With DFT-r2SCAN, we obtain for Y4Ni2InSi4 (C2/m) an elastic constant (C44) of 78.5 GPa, an elastic constant (C55) of 55.6 GPa, an elastic constant (C66) of 84.1 GPa, an elastic constant (C15) of -15.8 GPa, an elastic constant (C25) of 6.3 GPa and an elastic constant (C35) of 5.2 GPa. With DFT-r2SCAN, we obtain for Ti₃Ni₃PdAs₄ (No. 6) an elastic constant (C46) of 0.1 GPa. With DFT-r2SCAN, we obtain for AgAuSe (No. 12) an elastic constant (C11) of 46.7 GPa, an elastic constant (C12) of 18.8 GPa, an elastic constant (C13) of 20.5 GPa, an elastic constant (C22) of 39.0 GPa, an elastic constant (C23) of 37.7 GPa and an elastic constant (C33) of 76.5 GPa. With DFT-r2SCAN, we obtain for TiO(SO₄)·H₂O (No. 19) an elastic constant (C11) of 104 GPa, an elastic constant (C12) of 11.8 GPa, an elastic constant (C13) of 18.7 GPa, an elastic constant (C22) of 95.2 GPa, an elastic constant (C23) of 14.8 GPa and an elastic constant (C33) of 44.3 GPa. Calculations on Y₃Au₂Zn₉ (No. 71) with DFT-r2SCAN yield an elastic constant (C44) of 44.7 GPa, an elastic constant (C55) of 41.7 GPa and an elastic constant (C66) of 50.0 GPa. Calculations on Y2ScAgN (P4/mmm) with DFT-r2SCAN yield an elastic constant (C11) of 172 GPa, an elastic constant (C12) of 37.6 GPa, an elastic constant (C13) of 57.5 GPa, an elastic constant (C33) of 217 GPa, an elastic constant (C44) of 56.9 GPa and an elastic constant (C66) of 58.4 GPa. With DFT-r2SCAN, we obtain for Sc₅SeS₅ (No. 12) an elastic constant (C44) of 40.7 GPa, an elastic constant (C55) of 69.9 GPa, an elastic constant (C66) of 42.1 GPa, an elastic constant (C15) of -16.1 GPa, an elastic constant (C25) of 1.7 GPa and an elastic constant (C35) of 21.3 GPa. Calculations on Ti₄Ru₃Pd (No. 47) with DFT-r2SCAN yield an elastic constant (C44) of 48.6 GPa, an elastic constant (C55) of 81.2 GPa and an elastic constant (C66) of 78.0 GPa. With DFT-r2SCAN, we obtain for La2Ir4ZnSb3 (P-4m2) an elastic constant (C11) of 207 GPa, an elastic constant (C12) of 89.2 GPa, an elastic constant (C13) of 128 GPa, an elastic constant (C33) of 207 GPa, an elastic constant (C44) of 53.3 GPa and an elastic constant (C66) of 46.8 GPa. Calculations on CoSO₄·H₂O (No. 15) with r2SCAN+U yield an elastic constant (C46) of 7.3 GPa. Calculations on La₆PdAl₂ (No. 189) with DFT-r2SCAN yield an elastic constant (C11) of 60.1 GPa, an elastic constant (C12) of 24.2 GPa, an elastic constant (C13) of 25.4 GPa, an elastic constant (C33) of 42.5 GPa and an elastic constant (C44) of 21.9 GPa. Calculations on ScInO3 (P63/mmc) with DFT-r2SCAN yield an elastic constant (C11) of 275 GPa, an elastic constant (C12) of 177 GPa, an elastic constant (C13) of 96.8 GPa, an elastic constant (C33) of 262 GPa and an elastic constant (C44) of 69.9 GPa. With DFT-r2SCAN, we obtain for Ag₂Al (No. 189) an elastic constant (C11) of 171 GPa, an elastic constant (C12) of 80.2 GPa, an elastic constant (C13) of 71.5 GPa, an elastic constant (C33) of 188 GPa and an elastic constant (C44) of 29.9 GPa. With r2SCAN+U, we obtain for ScInMo2O8 (P-3m1) an elastic constant (C11) of 95.0 GPa, an elastic constant (C12) of 46.8 GPa, an elastic constant (C13) of 19.1 GPa, an elastic constant (C33) of 38.3 GPa, an elastic constant (C44) of 14.2 GPa and an elastic constant (C14) of -1.8 GPa. Calculations on V3Cu2 (I4/mmm) with DFT-r2SCAN yield an elastic constant (C11) of 216 GPa, an elastic constant (C12) of 146 GPa, an elastic constant (C13) of 101 GPa, an elastic constant (C33) of 252 GPa, an elastic constant (C44) of 75.0 GPa and an elastic constant (C66) of 106 GPa. Calculations on CaLaPt2 (Amm2) with DFT-r2SCAN yield an elastic constant (C11) of 112 GPa, an elastic constant (C12) of 68.3 GPa, an elastic constant (C13) of 71.5 GPa, an elastic constant (C22) of 105 GPa, an elastic constant (C23) of 50.0 GPa and an elastic constant (C33) of 129 GPa.